DFT-PBEsol run on tetragonal GaAgS2, space group Cc before optimization finished: total energy with respect to the I-42d structure = 0.000 meV/atom
r²SCAN+D3(BJ) run on SnCdAs2 in P-4m2 (remark: doubtful: it includes the strain energy of another functional's geometry) finished: total energy with respect to the I-42d structure = 25.44 meV/atom
DFT-PBEsol run on alpha-quartz SiO2 in P3_221 (remark: doubtful: it includes the strain energy of another functional's geometry) finished: total energy with respect to the I-42d structure = 4.56 meV/atom